YAl(BO3)2 in R-3, temperature: 300, grain: 20; GGA-PBEsol; κL along the c axis at room temperature from the phonon BTE with PBEsol: 8.65 W/(m·K)